Q: What does r2SCAN give for PrFeCo3Si4 (I4/mmm)?
A: The E_f is -0.53 eV atom⁻¹.

Q: What does r2SCAN give for Na2Hf2As2O (I4/mmm, no. 139)?
A: The E_f is -1.39 eV atom⁻¹.